Calculated properties

According to rev-vdW-DF2, Co2ClI5 [Amm2] (remark: doubtful) has a hole eff. mass (directional harmonic avg.) of 2.197 m_0.

According to r2SCAN+rVV10, NbMoTe4 [Amm2] (uniaxial [100] strain of -0.8%) has an electronic density of states near the Fermi level (within about 0.2 eV) of 0.555 states/eV per atom, an elastic strain energy of 0.597 meV/atom and a longitudinal stress in uniaxial tension (+) or compression (−) of -0.858 GPa.

At the HSE06 hybrid DFT level, BaMnBi2O8 [C2/m] shows a magnetic moment of 0.25 Bohr magnetons per atom.

At the r2SCAN meta-GGA level, Ni6SiGe [R-3m] (uniaxial [0001] strain of +1.5%) shows an average strain perpendicular to the loading direction of -0.364 %.

According to HISS, Ca8Co [Fm-3m] (remark: doubtful) has an electronic density of states near the Fermi level (within about 0.2 eV) of 0.570 states/eV per atom.

According to r2SCAN meta-GGA, Ni2CuAl [P4/mmm] has a ΘD (elastic) of 503.9 K.

At the r2SCAN+D3(BJ) level, orthorhombic SiS2 (ε_biax = -3% in the (010) plane) shows a threshold energy for strong absorption (10 per micrometer) of 4.392 eV, an optical reflectance for 589 nm light of 14.66 %, a refractive index at 589 nm of 2.241, an extinction coefficient κ (λ = 589 nm) of 0.000, a refractive index at 193 nm of 2.980 and an extinction coefficient κ (λ = 193 nm) of 1.367.

According to DFT (PBEsol), In3AsSb2 [Cm] (uniaxial [010] strain of +1.6%) has a longest In bond length in the first coordination shell of 3.728 Å.

According to HSE06 hybrid DFT, HfZr7B4N4 [Cm] (remark: doubtful: it includes the strain energy of another functional's geometry) has a formation energy per atom of -1.37 eV per atom.

At the MACE-MPA-0 (machine-learned potential) level, CdZn3Se2Te2 [R3m] shows a softest optical mode frequency at q = 0 (negative if unstable) of 32.19 cm⁻¹.

At the r2SCAN meta-GGA level, FeGaAl [I4mm] (at 6 GPa) shows a theoretical minimum direct energy gap of 0.663 eV.

According to LAK, Ti3MoAl2 [P4/mmm] (at p = 8 GPa) has a mean atomic volume of 15.7 Å^3/atom.